Computed values

Compound; Case; Method; Remark; Result
ZnO(0001) (wurtzite, hydroxylated, 5.6 bridging OH/nm²); "O atom (bonded to C; 3.7 Å above the adsorbate-free surface's top heavy atom; one of 3 alike) of intact adsorbed Mo(CO)6, adsorption density 0.92 nm⁻²"; HSE06 ΔSCF on r2SCAN+rVV10 geometries; "not checked against measurements; the slab has an unscreened polarization field; a bond of the surface opens"; core-level O 1s binding-energy shift relative to O bonded to C in gaseous hexacarbonylmolybdenum -3.49 eV
amorphous indium-gallium oxide (2:1 In:Ga); "O atom (neighbours Ga at 1.99 Å (which has 5 O), In at 2.15 Å (5 O), In at 2.19 Å (4 O), In at 2.19 Å (3 O); 2.84 Å from the defect) at an O vacancy holding one H (charge -1; as H on metal; the missing O was bonded to 4 In; nearest metals In at 2.0 Å, In at 2.2 Å, In at 2.4 Å, In at 2.6 Å and Ga at 3.4 Å)"; HSE06 ΔSCF on r2SCAN geometries; "not checked against measurements; a learned potential made the glass; it may ionize in a larger cell; metals trap two of the electrons, and in HSE06 such forms are almost never as stable as charge +1; includes a lasting rearrangement of the glass; without the cell's charged background, about 0.2 eV higher per unit of positive charge"; ΔE_B(O 1s) with respect to the pristine-film O average 0.08 eV